Calculated properties

HSE06 (partly with r²SCAN force constants) + T-matrix and Boltzmann transport run on 4H-SiC (space group P6₃mc), substitutional iodine impurity at the carbon site (I(C)), polytype 4H, site C_h, q = +3, N_def = 1E20 cm^-3, carrier scattering excluded, direction-averaged (remark: the same calculation in r2SCAN missed its lab check on dopants that give free carriers; the defect's scattering is probably a little low; from a small supercell, whose images affect the defect strongly) finished: κ_L (300 K, defect IFC perturbation only) = 279 W m⁻¹ K⁻¹